* MgZn<sub>5</sub>S<sub>5</sub>Se (#160): HSE06 computed max. energy gap near E<sub>F</sub> 2.716 eV, computed HOMO-LUMO energy gap ΔE<sub>HL</sub> 2.716 eV
* NbRu<sub>3</sub>(0001) surface (#194), film 6.5 angstroms in thickness: rev-vdW-DF2 (remark: doubtful: it includes the strain energy of another functional's geometry) surface energy γ 2.65 J m-2
* Mg<sub>2</sub>RhAu (#225), neutral Rh antisite on the Au site, simulation box of 32 atoms: HISS electronic DOS in a window of about ±0.4 eV centered on the Fermi energy 0.233 states/eV per atom
* Y<sub>3</sub>Sc<sub>5</sub>N<sub>8</sub> (#8), S incorporated on the N sublattice (site 4 of 8), 1 out of 16: r²SCAN cell parameter a 21.77 angstrom, unit-cell parameter b 3.327 angstrom, c-axis length 5.753 angstrom, average bond length at the dopant site (6 nearest neighbors) 2.489 angstrom, volumetric strain based on volume per atom 2.905 %
* NbIrIn(10-10) surface (#189), film 6.7 angstroms in thickness: PBEsol surface energy γ 2.27 J m-2
* Ba<sub>2</sub>Mg<sub>3</sub>Si<sub>4</sub> (#2), Zr incorporated on the Ba sublattice (14-fold site), 1 out of 8: r2SCAN+SOC (remark: doubtful: it includes the strain energy of another functional's geometry) energy of substitution 2.37 eV
* Mg<sub>2</sub>CrMn<sub>3</sub>S<sub>8</sub> (#166), As incorporated on the S sublattice (next to 1 Mg and 3 Mn), 1 out of 16: LDA (remark: doubtful: it includes the strain energy of another functional's geometry) energy of substitution -0.96 eV
* Y<sub>9</sub>In<sub>3</sub>N<sub>2</sub> (#164), Sn incorporated on the In sublattice (site 2 of 2), 1 out of 6: r2SCAN+rVV10 electronic DOS in a window of about ±0.4 eV centered on the Fermi energy 0.713 states/eV per atom
* Hf4ZrS9Se (P3m1), neutral Hf interstitial, 60-atom cell, from the pure elements: r²SCAN (remark: doubtful: it includes the strain energy of another functional's geometry) formation energy E<sub>f</sub> -0.97 eV
* NiAgAl<sub>2</sub> (#123), neutral Ni antisite on the Al site, 32-atom host supercell, chemical potentials taken from the elemental phases: PBEsol formation energy E<sub>f</sub> 0.31 eV
* SrAgBi(110) surface (#216), film 12.5 angstroms in thickness: LDA electron affinity (EA) 3.79 eV
* Pd5Au (C2/m): HSE12 electronic DOS in a window of about ±0.2 eV centered on the Fermi energy 1.067 states/eV per atom
* Rb<sub>2</sub>CdFCl<sub>3</sub> (#71), Na incorporated on the Rb sublattice, 1 out of 10: MACE-MPA-0 (machine-learned potential) energy of substitution 0.73 eV
* In<sub>2</sub>GaTe<sub>2</sub>Se(100) surface (#44), film 6.3 angstroms in thickness: r²SCAN electronic DOS in a window of about ±0.2 eV centered on the Fermi energy 0.350 states/eV per atom
* SrBeF4 (P21/c), Ga substituting for Be, 1 in 8: PBEsol (remark: doubtful: two programs disagree under PBEsol) largest local magnetic moment (spin contribution) 0.172 Bohr magnetons
* Ba<sub>6</sub>Ga<sub>5</sub>O (#167), neutral Ba vacancy, simulation box of 24 atoms: r²SCAN displacement d<sub>max</sub> of the most displaced host atom 0.383 angstrom